## Si₃Ge (#115)
MACE-MPA-0 (machine-learned potential) results
lowest optical phonon at the zone centre (negative if imaginary): 135.4 cm⁻¹

## LaBiSc₂O₆ (#123)
SevenNet-0 (machine-learned potential) results
lowest optical phonon at the zone centre (negative if imaginary): -204.1 cm⁻¹